Computed values

[r2SCAN+rVV10] SiMe2(NMe2)2 adsorbed on bare GaAs(110), undissociated, 0.74 molecules/nm²: net Bader charge on the adsorbate = 0.06 e, vacuum level shift on adsorption = -1.05 eV
[rev-vdW-DF2] Al(CH3)2* on Al/Co-terminated CoAl(110) precovered with 6.6 CH3/nm², slab cell with a surface area of 0.91 nm² (remark: the layer rearranges into a higher form than its reference, and a lower one may exist; an adsorbed state may be short-lived): net Bader charge on the adsorbate = 0.49 e, work function change on adsorption = 0.24 eV, highest harmonic wavenumber of the adsorbate = 2993 cm-1